HSE06 ΔSCF on r²SCAN+rVV10 geometries gives a surface Zr atom (bonded to 6 O, and to O of the adsorbate; 0.8 Å below the adsorbate-free surface's top heavy atom) beside adsorbed atomic O on bare monoclinic ZrO2(-111) (coverage 0.75 per nm²) (remark: its lab check passed, but had no case like this; less sure for a transition metal in a compound) a ΔBE(Zr 3d5/2) vs. the substrate peak of -0.10 eV.